Calculated properties

Q: What does r2SCAN+rVV10 give for the band of the O-H stretch of OH bonded to Si (one mode per cell) at the reacting site before the step Hf-O-H* + HfCl4 → Hf-O-HfCl3* + HCl (earlier: HfCl4 binds at O-H and loses Cl as HCl, then H2O replaces the grafted group's Cl with OH, releasing HCl (three times)) on Q³ α-cristobalite SiO2(101) surface (4.9 SiOH nm⁻²) (cell area 1.6 nm²) (remark: not checked against measurements)?
A: The per-cell infrared absorption intensity for light polarized normal to the surface is 7.2 km/mol.